DFT results

Formula & Space group & Case & Theory & Remark & Result \\
\hline
ordered Sn$_{0.2}$Ge$_{0.8}$Te & C2/m, #12 & - & SevenNet-l3i5 (machine-learned potential) & - & K$_0$ 47 GPa \\
Rb$_2$AsGeH & P2$_1$/m, #11 & - & PBEsol & doubtful: the gap is so narrow that the bands may be inverted & electron effective mass m* 0.17 m_0 \\
ZnGeH$_6$ & R$\bar{3}$, #148 & - & HSE06 & doubtful: it includes the strain energy of another functional's geometry & ΔE$_f$ 0.36 eV per atom \\
CeCu3B2 & P6/mmm & - & PBEsol & - & ΔE$_f$ 0.08 eV per atom \\
HfCrCN & P3m1, #156 & - & PBEsol & not the ground state & total magnetic moment per atom 0.27 μ_B/atom \\
Co$_2$Sn$_3$Pb & Fmm2, #42 & - & PBEsol & - & K$_0$ 109 GPa \\
Eu2Au4GaGe3 & P-4m2 & - & MACE-MPA-0 (machine-learned potential) & - & cell volume per atom 21.6 Å³/atom \\
U4Te3O4 & I4/mmm & +1.5% uniaxial strain along [001] & PBEsol & - & largest local spin magnetic moment μ$_{spin}$ 1.894 Bohr magnetons; elastic strain energy 0.703 meV atom⁻¹; uniaxial stress (tension positive) 0.781 GPa \\
Sr$_2$PdPtAu$_2$Al$_4$ & Amm2, #38 & in the Ca$_2$PdPtAu$_2$Al$_4$ lattice & r2SCAN & - & avg. NN distance r$_{NN}$ 2.642 angstrom; average distance from the Sr site to its 16 nearest neighbors 3.386 angstrom \\
YSi3 & I4/mmm & - & MACE-MPA-0 (machine-learned potential) & - & second-order elastic constant C$_{44}$ 52.56 GPa; VRH Poisson's ratio 0.282; polycrystalline longitudinal sound velocity 6.263 km/s; polycrystalline transverse sound velocity 3.451 km/s; Debye temperature derived from elastic moduli 439.7 K \\
EuAgTeF & P4/nmm, #129 & - & SevenNet-l3i5 (machine-learned potential) & without LO-TO splitting & maximum zone-center phonon frequency (no LO-TO splitting) 235 1/cm \\
Ta3Cu2 & I4/mmm & - & r2SCAN+rVV10 & - & cell volume per atom 15.4 Å³/atom \\
GaIn$_3$N$_2$Sb$_2$ & Pm, #6 & - & HSE06 & - & theoretical bandgap 0.00 eV \\
CuScTe$_2$ & P$\bar{4}$m2, #115 & - & rev-vdW-DF2 & - & density 5.186 g/cm3; avg. NN distance r$_{NN}$ 2.750 angstrom; a-axis lattice constant 4.338 angstrom; c 6.189 angstrom; average distance from the Sc site to its 8 nearest neighbors 2.909 angstrom \\
HgInAsS & R3m, #160 & - & PET-MAD-S 1.6 (machine-learned potential) & without LO-TO splitting & maximum zone-center phonon frequency (no LO-TO splitting) 281 1/cm \\
Ba$_5$BiAsO$_2$ & Cm, #8 & - & HSE06 & - & average distance from the As site to its 8 nearest neighbors 3.505 angstrom \\
VAg3 & Pm-3m & - & LDA & - & density of states within about 0.2 eV of the Fermi energy 0.723 states/eV per atom; mean Fermi speed 3.497 10⁵ m/s; spin polarization near E$_F$ 24.59 %; largest local spin magnetic moment μ$_{spin}$ 2.387 Bohr magnetons \\
Ti2GaC & R3m & -1% uniaxial strain along [1-100] & GAM & - & density of states within about 0.2 eV of the Fermi energy 0.330 states/eV per atom; mean Fermi speed 4.410 10⁵ m/s \\
Hf3SiO & Cmcm & - & SCAN+rVV10 & - & density of states within about 0.2 eV of the Fermi energy 0.265 states/eV per atom \\
TaCoNiAl & F$\bar{4}$3m, #216 & - & HSE12s & - & theoretical bandgap 0.00 eV \\
calcium cerium palladium arsenide CaCePd2As2 & Pmma & uniaxial [001] strain of -2.4% & PET-OMat-S (machine-learned potential) & - & elastic strain energy 3.937 meV atom⁻¹; uniaxial stress (tension positive) -2.507 GPa \\
MgZr$_2$Mo & P4/mmm, #123 & uniaxial ε_[001] = +2.25%, ε$_⊥$ = 0 & LDA & - & density of states within about 0.2 eV of the Fermi energy 1.025 states/eV per atom; mean Fermi speed 2.969 10⁵ m/s \\
WMn$_3$Te$_8$ & R$\bar{3}$m, #166 & - & optB88-vdW & - & density of states within about 0.4 eV of the Fermi energy 0.613 states/eV per atom; spin polarization near E$_F$ 1.46 %; largest local spin magnetic moment μ$_{spin}$ 3.112 Bohr magnetons \\
In$_4$Al$_3$N$_2$As$_5$ & R3m, #160 & - & PET-OMat-S (machine-learned potential) & - & cell volume per atom 22.8 Å³/atom \\